Calculated properties

Within rev-vdW-DF2//r2SCAN+rVV10, the reaction GaCl* + 2 F* → Ga vacancy + GaF2Cl(g) at a top Ga atom (originally bonded to 5 F) on GaF₃ in amorphous form (surface area of 1.39 nm² per cell) (remark: not checked against measurements; one site of one small amorphous model) is found to have an etch product desorption energy of 2.43 eV.
tetragonal Mo₂N was studied in DFT-r2SCAN (remark: the lattice has imaginary phonons at 295 K in one or more functionals), where its lattice parameter along the a axis equals 4.2546 Å and its lattice parameter c equals 7.9265 Å. Experimentally, Mo2N (I41/amd) has a = 4.204 Å (β, tetragonal).
Within DFT-r2SCAN, Au at an interstitial site in α-Al₂O₃ (R-3c) is found to have a minimum Au–Al interatomic distance in charge state -1 of 2.23 Å.
Within RPBE, a Co substitutional in W (Im-3m) is found to have a local magnetic moment of the Co defect atom, positive when parallel to the cell's total moment of 1.61 μB.
Within ωB97M-V/SMD//B3LYP-D4, the first transition state in the aqueous cleavage of the Ga-As bond of GaCl2(H2O)-AsH2 (a cluster model of GaAs) by HCl (3 further explicit waters, etchant at 1 mol/L, its parts already together, a path on which the metal first binds the new group; at this point: Ga-Cl forms) is found to have a Ga(central)–As(leaving) Wiberg index of 0.97, a q_IAO(central Ga) of 0.64 e, an IAO charge on the leaving As of -0.08 e and a Ga-Cl Wiberg bond order (forming bond) of 0.40.
a Pca2_1 ZrO₂ (010) slab in vacuum (8 cation layers) (c as the polar axis, lateral cell dimensions optimized, areas of the unrelaxed slab, no adsorbates) was studied in one-shot HSE06 on r2SCAN+rVV10 orbitals and geometries (remark: not checked against measurements), where its surface energy σ (mean of both faces) equals 1.73 J/m2, its energy difference E − Em (m: bulk monoclinic P21/c phase) equals 424.9 meV per cation and its parent bulk phase energy with the monoclinic (P21/c) bulk set to zero equals 62.4 meV per cation.
a Σ59 (7-13) symmetric [11-2] tilt boundary in fcc iridium was studied in DFT-PBEsol (remark: not checked against measurements), where its work of separation equals 4.93 J/m2.
Within r2SCAN+rVV10 on r2SCAN geometries, interstitial Zn in a-SiCN:H with 39 at.% H (total charge +1, EF halfway between the band edges, sample mean over cells with the metal at each cell's lowest-energy site) (remark: not checked against measurements; the glass is a bond-switching model) is found to have a formation energy with μ_Zn = E(bulk Zn) of 2.17 eV and a solution energy referenced to the isolated Zn atom of 0.49 eV.
Within rev-vdW-DF2, atomic nitrogen occupying a subsurface interstice of aluminum/iridium-terminated IrAl(110) (N: 2.0 at./nm², strongest-binding site 2.15–4.3 Å deep) (remark: a whole plane shifted sideways, so it may depend on the slab's size) is found to have a maximal displacement magnitude among host atoms of 0.62 Å and an energy penalty for host lattice deformation of 1.91 eV.
The reaction Si-C + HCl → Si-Cl + H-C of one molecule with one Si-C bond in hydrogenated amorphous silicon carbonitride (SiCN:H) with 39% H (modelled as Si36N22C28H54) (at one 1.89 Å bond picked for a low transition state and for a low product, with the attacked Si bonded to 1 H, 1 N and 2 C, and the leaving C to 1 H and 3 Si at angles of 90°, 110° and 146° to the bond) was studied in r2SCAN+rVV10 (remark: not checked against measurements; the glass is a bond-switching model), where its ΔE(free molecule + empty glass → pre-reaction complex) equals -0.45 eV.
Within DFT-r2SCAN, Pd replacing Mg in Mg1 O1 (Fm-3m) (most stable geometry for each charge state) (remark: the supercell may bias an open shell's anisotropy; not checked against measurements) is found to have a lowest principal value of the defect elastic dipole, q = +1, Fermi energy at the valence-band maximum (expansion positive) of 2.2 eV, a middle principal elastic dipole moment at charge +1, Fermi level at VBM (sign convention: positive expands the crystal) of 2.2 eV and an elastic dipole tensor, max. principal value (q = +1, EF at VBM, > 0 for expansion) of 8.0 eV.
An O atom (neighbours Ga at 1.82 Å (which has 5 O), Zn at 1.93 Å (4 O), In at 2.11 Å (5 O); 2.78 Å from the defect) at an O vacancy (charge +2; the missing O was bonded to 2 In and 1 Zn; nearest metals In at 2.6 Å, In at 2.6 Å, Zn at 2.9 Å, Ga at 3.1 Å and In at 3.5 Å) in amorphous In-Ga-Zn oxide (In:Ga:Zn = 3:1:1) was studied in LAK ΔSCF on r2SCAN geometries (remark: not checked against measurements; a learned potential made the glass; includes a lasting rearrangement of the glass; without the cell's charged background, about 0.2 eV higher per unit of positive charge), where its EB(O 1s) − ⟨EB(O 1s, defect-free film)⟩ equals -0.34 eV.
Within CCSD(T)//ωB97X-D3(BJ), gaseous WMe3 (name: trimethyltungsten) (remark: not checked against measurements; a ground state's spin is unsure) is found to have an adiabatic IE of 7.01 eV.
Within scalar-relativistic MP2, an isolated neutral Ti–V atom pair (zero of energy at infinitely separated atoms, lowest electronic state obtained) (remark: not checked against measurements) is found to have a pair potential V(r) at r = 0.25 Å of 5979.6 eV, a pair potential V(r) at r = 0.3 Å of 3874.2 eV, a pair potential V(r) at r = 0.35 Å of 2592.8 eV, a pair potential V(r) at r = 0.4 Å of 1802.2 eV, a pair potential V(r) at r = 0.45 Å of 1300.9 eV and a pair potential V(r) at r = 0.5 Å of 968.7 eV.
A Zn atom (bonded to 4 O at 1.96 to 2.06 Å) in amorphous In-Ga-Zn oxide (In:Ga:Zn = 1:1:4) (defect-free, quenched sample 4) was studied in DFT-r2SCAN (remark: such values missed their lab check; a learned potential made the glass), where its C_Q(⁶⁷Zn) equals 22.8 MHz and its quadrupolar asymmetry parameter ηQ equals 0.65.
F on O's site in amorphous In-Zn oxide (In:Zn = 1:2) (at an O site originally bonded to Zn at 1.95 Å, In at 2.15 Å, In at 2.23 Å, Zn at 2.46 Å, In at 2.48 Å) was studied in HISS (remark: a learned potential made the glass; not checked against measurements; one site in one model), where its (+1/-1) transition level below the conduction band equals -1.23 eV.
Within LAK on r2SCAN geometries, a Ga atom (bonded to 4 O; 3.39 Å from the defect) at an O vacancy holding one H (charge -1; as H on metal; the missing O was bonded to 3 Ga; nearest metals Ga at 1.8 Å, Ga at 2.0 Å, Ga at 2.3 Å, In at 2.8 Å and Ga at 2.9 Å) in amorphous phase of In-Ga-Zn-O with 1:4:1 cation stoichiometry (remark: such values missed their lab check; a learned potential made the glass; metals trap two of the electrons, and in HSE06 such forms are almost never as stable as charge +1; includes a lasting rearrangement of the glass) is found to have a C_Q (e²qQ/h) of ⁷¹Ga of -23.6 MHz.
the gas-phase MoO₂Br₂···SiH₃NHSiH₃ prereaction complex leading to MoO(N(SiH₃)₂)(OH)Br₂ (singlet; second reactant: a molecular model of an imide bridge; surface modeled: silicon nitride) was studied in PBE0-D3(BJ)//ωB97X-D3(BJ) (remark: not checked against measurements), where its H_rel (298 K, separated reactants as zero) equals -35.6 kJ/mol.
Within PBE0-D3(BJ)/SMD//B3LYP-D4, the aqueous cleavage of the Si-N bond of Si(NH2)2F-NHSiH3 (a cluster model of silicon nitride) by H2O2 (keeping its O-O bond) (3 added explicit waters, c(etchant) = 1 mol/L, along the associative path) (remark: this method missed its lab check; in ωB97M-V/SMD it lies below a neighboring minimum, so is no barrier from that side; a structure keeps a stray imaginary mode) is found to have a Gibbs free energy of the second transition state (H transfer) relative to the separated reactants at 25 °C of 37.6 kJ/mol.
Within binary-encounter-Bethe (BEB) theory on Hartree-Fock orbitals with an ωB97M-V threshold, gaseous Y(EtCp) (name: (ethylcyclopentadienyl)yttrium) (remark: not checked against measurements; Hartree-Fock's electronic state may differ from DFT's; a ground state's spin is unsure) is found to have a total ionization cross section at an incident electron energy of 50 eV of 21.4 Å², a total ionization cross section at an incident electron energy of 70 eV of 21.7 Å², a total ionization cross section at an incident electron energy of 100 eV of 20.5 Å², a total ionization cross section at an incident electron energy of 200 eV of 15.7 Å², a total ionization cross section at an incident electron energy of 500 eV of 9.06 Å² and a total ionization cross section at an incident electron energy of 1000 eV of 5.45 Å².
Within transition-state theory on rev-vdW-DF2//r2SCAN+rVV10, the reaction O-H* + CoCp2 → O-Co(C5H5)* + CpH (CoCp2 = bis(cyclopentadienyl)cobalt) at a full inhibitor layer of acetic acid (bound by AcOH + OH* → C2H3O2* + H2O; 0.7 per nm²) on methylated amorphous SiO₂ with 2.8 × 10¹⁴ Si-CH₃/cm² and 1.4 × 10¹⁴ OH/cm² (SiOCH model) (lateral cell area 1.45 nm², under 10 Pa of gas) (remark: not checked against measurements; from a constrained structure, not a true saddle; one patch of a glass that a learned potential made; the slab may have a lower form; the true top may be higher; with estimated vibrations) is found to have an Arrhenius activation energy at 250 °C, relative to the adsorbed state of 1.67 eV, a log10 of the forward rate constant from the adsorbed state (s⁻¹) at 250 °C of -4.0, a log10 of the reverse rate constant in s⁻¹ at 250 °C of 7.7 and a decadic logarithm of the reaction probability per incident molecule at 250 °C of -16.1.
Within transition-state theory on optB88-vdW//r2SCAN+rVV10, the reaction HfCl4 → HfCl3* + Cl* at a full inhibitor layer of isopropanol (bound by iPrOH → C3H7O* + ½ H2; 3.8 per nm²) on clean Ru(0001) (lateral cell area 1.57 nm², under 10 Pa of gas) (remark: not checked against measurements; from a constrained structure, not a true saddle; the inhibitors move aside, over an unknown barrier; the top may be a constrained point on the way into the layer; with estimated vibrations) is found to have an Arrhenius activation energy at 250 °C, relative to the adsorbed state of 0.42 eV, a log10 of the forward rate constant from the adsorbed state (s⁻¹) at 250 °C of 8.9, a log10 of the reverse rate constant in s⁻¹ at 250 °C of 0.5 and a decadic logarithm of the reaction probability per incident molecule at 250 °C of -4.3.
Within PBE0-D3(BJ), gaseous Al(tfac)3 (tfac: trifluoroacetylacetonato) is found to have a d_min(Al-O), central atom to ligand of 1.881 Å, an upper end of the range of central Al to ligand O distances of 1.888 Å, a partial charge on the central Al from IAO population analysis of 1.32 e and a Bader partial charge on the Al centre of 2.60 e.
the (21-32) TB in h.c.p. Zr was studied in DFT-r2SCAN (remark: not checked against measurements), where its single-crystal cleavage work parallel to the boundary planes equals 3.66 J/m2.
Al4 Co1 La1 (Pmma) (structure optimized with r2SCAN, axes chosen so that a > c > b) was studied in LAK + Boltzmann transport with a constant mean free path (remark: not checked against measurements), where its transverse Lorentz-force magnetoresistance Δρ/ρ (mean over three axes, B × MFP = 100 T nm) equals 4.2 %, its transverse Lorentz-force magnetoresistance Δρ/ρ (mean over three axes, B × MFP = 1000 T nm) equals 95 %, its relative resistivity change from orbital motion in a longitudinal magnetic field, averaged over three axes at Bℓ = 100 T nm equals 1.0 % and its relative resistivity change from orbital motion in a longitudinal magnetic field, averaged over three axes at Bℓ = 1000 T nm equals 8.9 %.
Within r2SCAN+rVV10, a C atom (bonded to 2 H, C and Al; one of 3 alike) of intact adsorbed AlEt3 on amorphous HfO2 with 6.7 OH per nm² (coverage 0.84 per nm²) (remark: one small patch, and a learned potential made the glass) is found to have a bond length d(C-H) of 1.10 Å, a length of the C–C bond of 1.54 Å, a bond length d(C-Al) of 2.00 Å and a perpendicular height above the outermost heavy atom of the adsorbate-free substrate of 1.2 Å.
Within r2SCAN with HSE06 band edges + a hydrogenic model with r2SCAN's band mass, Sb replacing Zn in O4 Sn1 Zn2 (P4₁22) (Wyckoff position 4c, coordinated by 4 O at an average distance of 1.99 Å, most favourable growth conditions, Δμ_Sb = 0 eV and Δμ_Zn = -0.92 eV relative to the elemental phases) (remark: not checked against measurements) is found to have a defect formation energy of the 0 charge state for EF at the valence band edge of 1.96 eV.
Within DFT-r2SCAN, Zn replacing Y in bixbyite Y₂O₃ (24d Wyckoff site with 6 oxygen neighbors, average site–O distance 2.28 Å) is found to have a QTAIM charge of the Zn atom with the defect in the +2 charge state of 1.31 e, a QTAIM charge of the Zn atom with the defect in the -1 charge state of 1.32 e and a QTAIM charge of the Zn atom with the defect in the -3 charge state of 0.16 e.
An oxygen–tin divacancy in rutile SnO₂ (most stable geometry for each charge state) was studied in DD-r2SCAN (remark: not checked against measurements), where its relaxation volume at charge -2, Fermi level at the top of the valence band equals 6.5 Å3, its relaxation volume in charge state -2 with the Fermi level at the conduction band minimum equals -10.7 Å3, its strain derivative of the defect formation energy, dE_f/dε, for biaxial tension in the (001) plane, q = -2, EF at the VBM equals -175 meV/% and its dE^f/dε under [100] uniaxial tension, charge state -2, EF = EV equals -35 meV/%.
Ir adatom on free-standing 1H-MoSe₂ monolayer with a Mo monovacancy was studied in RPBE on r2SCAN+rVV10 geometries (remark: the same calculation in r2SCAN+rVV10 missed its lab check), where its E_bind at the most favourable binding site, free-atom reference, positive when bound equals 8.96 eV, its energy at the top of the pass-through barrier, relative to the atom far from the sheet equals -4.82 eV, its ΔE_min (ref. adatom on pristine sheet) equals -6.77 eV and its energy relative to an adatom on the pristine sheet at the transition state for passing through equals -2.63 eV.
Within LDA on r2SCAN+rVV10 geometries, Sc substituting for Al paired with O substituting for N at the 180° domain wall on (10-10) in wurtzite AlN (IDB* zigzag wall, q = +1, defect sites (0.333, 0.667, 0) and (0.667, 0.333, 0) in the paraelectric reference cell, 93 Å² of wall per defect, wall kept planar as it moves) (remark: not checked against measurements) is found to have a pristine-wall migration barrier for the same area of wall of 2.976 eV.
gaseous VO2 (name: vanadium dioxide) was studied in ωB97M-V//ωB97X-D3(BJ) (remark: not a one-electron transition, so may not be a spectrum's first strong band), where its change in anion energy upon geometry optimization from the neutral structure equals -0.07 eV.